{"formula": "Pd5Te", "sg": "C2/m", "case": "(001)-oriented surface", "xc": "r2SCAN meta-GGA", "surface energy [J/m2]": 1.17}
{"formula": "Sr3AlHO4", "sg": "I4/mcm", "case": "(301) surface", "xc": "r2SCAN meta-GGA", "remark": "may be polar", "surface energy [J/m2]": 1.08}
{"formula": "Cd4TeSe2S", "sg": "I-42m", "case": "(110)-oriented surface", "xc": "r2SCAN+rVV10", "surface energy [J/m2]": 0.47}
{"formula": "In3Au2Gd3", "sg": "P-62m", "case": "(20-21)-oriented surface", "xc": "r2SCAN+rVV10", "surface energy [J/m2]": 1.21}
{"formula": "FeAl7Si8O28", "sg": "P1", "case": "(10-1) surface", "xc": "r2SCAN meta-GGA", "surface energy [J/m2]": 1.05}
{"formula": "Be16Zn16Te31Se", "sg": "Imm2", "case": "(100)-oriented surface", "xc": "r2SCAN meta-GGA", "surface energy [J/m2]": 0.46}
{"formula": "ordered CdSe0.75S0.25", "sg": "Pmn2_1", "case": "(110)-oriented surface", "xc": "r2SCAN+rVV10", "surface energy [J/m2]": 0.45}
{"formula": "Sc4As3S", "sg": "Cmmm", "case": "(010)-oriented surface", "xc": "r2SCAN+rVV10", "surface energy [J/m2]": 0.90}
{"formula": "OsV3Ta2", "sg": "R-3m", "case": "(10-14)-oriented surface", "xc": "r2SCAN meta-GGA", "surface energy [J/m2]": 3.38}
{"formula": "Rh2Ni", "sg": "Immm", "case": "(110)-oriented surface", "xc": "r2SCAN meta-GGA", "surface energy [J/m2]": 2.03}
{"formula": "Al8Cu4Nd", "sg": "I4/mmm", "case": "(310)-oriented surface", "xc": "r2SCAN meta-GGA", "surface energy [J/m2]": 1.30}
{"formula": "lithium magnesium germanate (Li2MgGeO4)", "sg": "Pc", "case": "(10-2)-oriented surface", "xc": "r2SCAN meta-GGA", "surface energy [J/m2]": 1.18}